Simulation summary

Formula; Space group; System; Functional; Remark; Net magnetic moment [μB per atom]; experiment
Eu4La4Sb3As; Amm2; -; HSE06; -; 2.55; -
Sr2MnN2O8; C2/m; -; HSE06; doubtful: two programs disagree under PBEsol; 0.38; -
Ta2VO6; P42/mnm; +2% biaxial strain in the (100) plane; r2SCAN; not the ground state; 0.33; -
L12 FePd3; Pm-3m; -2.4% uniaxial strain along [110]; HISS; doubtful: the cells may be in different spin or electronic states, so their differences needn't come from the stated change; 1.07; unstrained FePd3 (Cu3Au type, Pm-3m): saturation moment per atom 1.1 μB (polycrystal, atomically ordered, extrapolated to 0 K, magnetisation)